Simulation summary

formula & system & method & remark & log10 of the rate constant from the adsorbed state in s⁻¹ at 250 °C \\
\hline
amorphous SiO2 with 4.1 OH per nm² & reaction O-[C2H6ClSi]* + Hf(NMe2)4 → O-Hf(NMe2)3* + [C2H6ClSi]NMe2 (Hf(NMe2)4 = tetrakis(dimethylamido)hafnium) at a full inhibitor layer of dichlorodimethylsilane (bound by SiMe2Cl2 + H* → SiC2H6Cl* + HCl; 2.8 per nm²), less one molecule per cell,, 1.45 nm² cell, gas at 10 Pa & transition-state theory on HSE06-D3(BJ)//r2SCAN+rVV10 & not checked against measurements; from a constrained structure, not a true saddle; one patch of a glass that a learned potential made; the slab has a lower form; the true top may be higher; with estimated vibrations & 0.5 \\